| formula | case | method | remark | result |
|---|---|---|---|---|
| amorphous SiO2 with 4.1 OH per nm² | reaction C2H3O2* + NH3 → AcOH + NH2* at a full inhibitor layer of acetic acid (bound by AcOH + OH* → C2H3O2* + H2O; 3.4 per nm²), 1.45 nm² cell | optB88-vdW//r2SCAN+rVV10 | r2SCAN+rVV10 missed its lab check on layers' densities and losses; a higher saddle may lie on the way; one patch of a glass that a learned potential made; the slab has a lower form | activation barrier (from the adsorbed state) 0.88 eV; transition-state energy (relative to the separated reactants) 0.28 eV |
| Si(100)(2×1)-H, one H atop each dimer atom | etch step (*Si)2(*SiH)SiH + HF(g) + H2O(g) → (*Si)(*SiH)SiHF + *SiH + H2O(g) (HF breaking the Si-Si back bond, with H2O as the proton's relay), 1.18 nm² surface cell | ωB97M-V//r2SCAN+rVV10 | r2SCAN+rVV10 missed its lab check on barriers | activation barrier (from the adsorbed state) 1.73 eV; transition-state energy (relative to the separated reactants) 0.99 eV; reverse barrier (from the adsorbed products) 1.90 eV |